Simulation summary

We ran r2SCAN on tetragonal NbSiO₄ [I4₁/amd, #141] and found that its Pugh's ductility index (B/G) is 2.51, its longitudinal wave speed cL is 8.34 km s⁻¹, its transverse sound velocity is 4.25 km s⁻¹, its average acoustic velocity is 4.77 km s⁻¹, its Debye temperature (ΘD) is 645 K and its minimal lattice thermal conductivity (k_min) is 1.9 W/m-K.